Within PET-OMat-S (machine-learned potential), the (010) facet of monoclinic PdCu$_4$ (C2/m) (thickness t = 5.5 Å) is found to have a surface energy of 1.57 J/m2.
Within PET-MAD-S 1.6 (machine-learned potential), BaCa7Pb16 (Pm) is found to have a bulk modulus of 34 GPa.
A substitutional Br impurity at the Te site ($\mathrm{Br_{Te}}$) (5-fold site) in orthorhombic La$_4$Te$_7$ (Cmm2) (1 out of 21) was studied in r²SCAN, where its lattice constant a equals 9.057 Å, its lattice constant b equals 9.057 Å, its lattice constant c equals 9.142 Å, its mean distance from the doped site to its 5 nearest neighbours equals 3.373 Å and its change in volume per atom equals -0.214 %.
Zr5RhZn4 (P4/mmm) was studied in PET-OMat-S (machine-learned potential) (remark: without LO-TO splitting), where its highest zone-center phonon frequency equals 200 cm-1.